HgK<sub>4</sub>O<sub>3</sub> (space group C2/m, monoclinic) by r²SCAN => volume 22.1 Å³/atom
BGdPt<sub>2</sub> (space group P6<sub>2</sub>22, hexagonal) by r²SCAN => volume 16.5 Å³/atom